* KH<sub>2</sub>PO<sub>3</sub>Te (space group Cm), -1.2% [010] uniaxial strain: SCAN volume 16.2 Å³/atom
* La<sub>2</sub>CH<sub>2</sub> (space group I-4m2), at 6 GPa: LAK volume 22.9 Å³/atom
* PbHfO<sub>2</sub>S (space group P4/mmm): optB86b-vdW volume 17.3 Å³/atom
* AlBP<sub>2</sub> (space group C2/m), at 8 GPa: rev-vdW-DF2 longest distance from B to its first shell of neighbours 2.142 Å, change in volume -6.644 %